Q: What does r2SCAN meta-GGA give for Hf3Pd2Ga4 in C2/m?
A: The formation energy is -0.63 eV/atom.

Q: What does r2SCAN meta-GGA give for VPd2Au in Cmcm?
A: The formation energy is -0.25 eV/atom.

Q: What does r2SCAN meta-GGA give for HfPt6In in P4/mmm?
A: The formation energy is -0.83 eV/atom.

Q: What does r2SCAN meta-GGA give for TaRhIrPd in Pmmm?
A: The formation energy is -0.56 eV/atom.

Task: estimate the r2SCAN meta-GGA result for K3AgF7 in Cm.
Answer: formation energy -2.14 eV/atom

Q: What does r2SCAN meta-GGA give for La2MgAl2 in P4/mbm?
A: The formation energy is -0.32 eV/atom.

Q: What does r2SCAN meta-GGA give for La2CoNi3Sb4 in P-4m2?
A: The formation energy is -0.70 eV/atom.

Task: estimate the r2SCAN meta-GGA result for V5Fe4Co in P4/mmm.
Answer: formation energy -0.06 eV/atom

Task: estimate the r2SCAN meta-GGA result for LaNiGa2 in Cmmm.
Answer: formation energy -0.67 eV/atom

Q: What does r²SCAN+U give for NiAl2O4 (nickel aluminate) in Cm?
A: The formation energy is -2.76 eV/atom.
Experimentally, NiAl2O4 (Fd-3m) has a formation enthalpy of -459.25 kcal/mol, or -2.845 eV/atom (298 K).

Q: What does r2SCAN meta-GGA give for LaAgAu2Al2 in P-3m1?
A: The formation energy is -0.62 eV/atom.

Q: What does r2SCAN meta-GGA give for Y(TeO3)Cl in Pnma?
A: The formation energy is -2.34 eV/atom.

Q: What does r2SCAN meta-GGA give for VPt12Zn3 in P4/mmm?
A: The formation energy is -0.43 eV/atom.

Q: What does r2SCAN meta-GGA give for CoNi14Cu in Amm2?
A: The formation energy is 0.03 eV/atom.

Task: estimate the r2SCAN meta-GGA result for Sc5NiIn2 in Pbam.
Answer: formation energy -0.40 eV/atom

Q: What does r2SCAN meta-GGA give for La3RhIn3Ge2 in P-62m?
A: The formation energy is -0.85 eV/atom.

Q: What does r²SCAN+rVV10 give for RbCaErBr6 in P-31c?
A: The formation energy is -2.17 eV/atom.

Q: What does r2SCAN meta-GGA give for LaRh2Cu4 in I4/mmm?
A: The formation energy is -0.20 eV/atom.

Task: estimate the r2SCAN meta-GGA result for Be3P2 (beryllium phosphide) in P4_2/nmc.
Answer: formation energy -0.33 eV/atom

Task: estimate the r²SCAN+U result for K3NiBrF6 in P4/mbm.
Answer: formation energy -2.28 eV/atom

Q: What does r2SCAN meta-GGA give for Ca2Al3Sn in R-3m?
A: The formation energy is -0.40 eV/atom.

Q: What does r2SCAN meta-GGA give for Al2AmS4 in Cccm?
A: The formation energy is -1.57 eV/atom.

Q: What does r2SCAN meta-GGA give for MgRh14Ir in P4/mmm?
A: The formation energy is -0.07 eV/atom.

Task: estimate the r2SCAN meta-GGA result for Zr5In6 in Immm.
Answer: formation energy -0.33 eV/atom

Q: What does r2SCAN meta-GGA give for Y2MgAu4Al3 in P-4m2?
A: The formation energy is -0.74 eV/atom.

Q: What does r2SCAN meta-GGA give for Sc4Rh7Ge6 in Im-3m?
A: The formation energy is -0.98 eV/atom.

Task: estimate the r2SCAN meta-GGA result for La4AgGa12 in Im-3m.
Answer: formation energy -0.56 eV/atom

Task: estimate the r2SCAN meta-GGA result for Ti2CoPd9 in P4/mmm.
Answer: formation energy -0.45 eV/atom

Q: What does r²SCAN+U+rVV10 give for KTlVCl4 in I4mm?
A: The formation energy is -1.66 eV/atom.

Task: estimate the r2SCAN meta-GGA result for KAc(CN2)2 in I422.
Answer: formation energy -0.82 eV/atom

Task: estimate the r2SCAN meta-GGA result for La2Ir2Al in Cmce.
Answer: formation energy -0.85 eV/atom

Q: What does r²SCAN+U give for RaLuFe4O7 in P1?
A: The formation energy is -2.21 eV/atom.